oxygen-vacancy–fluorine complex near the interface of an amorphous ZrO2 film on amorphous Al2O3, 0.1 Å into the a-Al2O3 from interface 1; TASK (remark: one site in one model; shallow levels aren't counted); stable charge state at the VBM of amorphous ZrO2 1 e; most stable charge state when EF lies at the CBM of a-ZrO2 0.00 e